Computed values

Crystal	Symmetry	System	Theory	Remark	Surface energy γ [J m-2]
hexagonal iron aluminum germanide (Fe$_3$Al$_2$Ge)	P6$_3$/mmc, hexagonal	(10$\bar{1}$0) surface plane, 12.6 Å film	r²SCAN	-	1.79
Ta2NbGe2	P4/mbm	(100) surface, 10.2 Å film	HSE	doubtful: it includes the strain energy of another functional's geometry	2.27